1. Rh–ring bond cleavage in adsorbed Rh(cyclo[C(CHCH3)CHCHCHCH]) on Rh(100), giving Rh* and cyclo[C(CHCH3)CHCHCHCH]*: r²SCAN+rVV10//rev-vdW-DF2 (remark: this method puts whole depositions too far uphill; an adsorbate's ring lies on the surface, and has nearly left its metal) reaction energy (each species adsorbed separately) -0.14 eV